{"compound": "diantimony tritelluride (Sb₂Te₃)", "system": "2D sheet, εyy = +4%, other strain components zero, y in-plane and ⊥ shortest lattice vector", "method": "HSE06@PBE", "calculated lowest direct bandgap [eV]": 1.147}